First-principles data

With HISS, we obtain for Mo in an interstitial position in monoclinic hafnia (net spin moment: 2 μB for charge +2, 1 μB for charge +1, metastable defect configuration for charge +1) (remark: such barriers missed their lab check, and real ones can be far lower) a classical barrier for electron capture at charge state +2 (configuration-coordinate diagram) of 0.51 eV and a non-radiative electron-capture barrier by Marcus theory, starting from charge state +2 of 0.46 eV.